First-principles data

Calculations on Au on Al's site in wurtzite AlN (P63mc) (charge -1, spin 1/2, about C3v symmetry, nucleus: Al with 4 N at 1.86 to 1.91 Å, 3.11 Å from the atom with the most spin, mean of 3 alike) with DD-PBE0 on HSE06 geometries (remark: the isotropic part lacks core polarization) yield an isotropic hyperfine parameter a for ²⁷Al of -12.1 MHz and an axial part b of the aluminum-27 hyperfine interaction (A∥ = A_iso + 2b) of -0.39 MHz.